First-principles data

Na2TlNbO4 [I-42m], -2% biaxial strain in the (001) plane | r2SCAN meta-GGA | theoretical lowest direct band-gap energy E_dir 3.938 eV
NbW2MoSi8 [Cmmm] | HSE06 hybrid DFT | average DOS within approximately ±0.4 eV of the Fermi level 0.175 states/eV per atom
SrPbCl₄ [P4/mmm] | SevenNet-0 (machine-learned potential) | Voigt–Reuss–Hill shear modulus 11.03 GPa | Young's modulus (Voigt–Reuss–Hill average) 29.77 GPa | c11 47.29 GPa | c12 32.96 GPa | c13 19.20 GPa | c33 60.83 GPa
Sr₂PdSn₃ [Cm] | vdW-DF-cx | average DOS within approximately ±0.2 eV of the Fermi level 0.386 states/eV per atom
TiRhCuAl [F-43m] | MACE-MPA-0 (machine-learned potential) (remark: without LO-TO splitting) | ω_max(Γ) 283 cm⁻¹
CaFeMnGe₂ [I-4m2] | DFT-LDA | volume 15.8 Å³ per atom
KGaO2 [I-42d] | DFT (PBEsol) | c13 52.17 GPa | c33 60.69 GPa | c44 38.48 GPa | isotropic Poisson ratio (VRH) 0.309 | polycrystalline P-wave velocity 5.170 km/s | polycrystalline shear wave velocity 2.719 km/s
Li2YScSe2S2 [P2/m] | r2SCAN meta-GGA | ρ_calc 3.729 g/cm^3 | average nearest-neighbour interatomic distance 2.669 Å | lattice constant a 6.702 Å | unit cell dimension b 3.883 Å | lattice parameter c 6.741 Å | lattice angle β of the conventional cell 110.2 degrees
Nb₃Te₂ [I4/mmm], +2% biaxial strain in (001), no Poisson relaxation | HSE06+D3(BJ) | lowest ω_opt(Γ) (< 0 if imaginary) 48.25 cm⁻¹
BaBiAsB2O7 [R3] | DFT-LDA (remark: doubtful) | direction-averaged hole mass mh (harmonic mean) 1.912 m_e
CaAg₂In [Fm-3m], under 3 GPa | DFT (PBEsol) | volume 19.9 Å³ per atom
LuMo₅ [P4/mmm] | PET-OMat-S (machine-learned potential) | formation energy from the elements 0.11 eV per atom
Ta₂VC [P6₃/mmc] | HLE17 | average DOS within approximately ±0.2 eV of the Fermi level 1.128 states/eV per atom
Au₅BiF₈ [C2/m] | HSE12s+SOC | theoretical lowest direct band-gap energy E_dir 1.659 eV
barium hexafluoroiridate(IV) [R-3m], -0.75% isotropic strain within the (11-20) plane | AM05+SOC | largest atomic spin magnetic moment 0.267 μ_B | maximum absolute site-resolved orbital moment m_orb 0.433 μ_B
CV₂ [P-3m1] | PET-OMat-S (machine-learned potential) (remark: without LO-TO splitting) | ω_max(Γ) 661 cm⁻¹
Al₃InSe₄ [Pm-3m], under uniaxial strain of +1.6% in the [110] direction, other dimensions fixed | r2SCAN meta-GGA | average DOS within approximately ±0.2 eV of the Fermi level 0.470 states/eV per atom | E_strain 1.675 meV per atom | σ (uniaxial, tension positive) 1.460 GPa
Mg₂Sc₂Ni [I4/mmm], -1% isotropic strain within the (001) plane | DFT (PBEsol) (remark: without LO-TO splitting) | ω_max(Γ) 273 cm⁻¹
MgZrCu4 [F-43m] | PET-OMat-S (machine-learned potential) | bulk modulus B 107 GPa
W₃VCN [Imm2], +3% isotropic strain within the (010) plane | HSE06 hybrid DFT | theoretical E_gap 0.00 eV
LiScPtSi [F-43m], +2% isotropic strain within the (001) plane | LDA (VWN) | theoretical lowest direct band-gap energy E_dir 1.525 eV
L12 TaRh3 [Pm-3m], +1.2% uniaxial strain along [001] | HSE06 hybrid DFT | theoretical E_gap 0.00 eV
BeCd3TeS3 [R3m] | r²SCAN+D4 | formation energy from the elements -0.76 eV per atom
MgSbS [Pmn2₁] | DFT (PBEsol) (remark: without LO-TO splitting) | ω_max(Γ) 313 cm⁻¹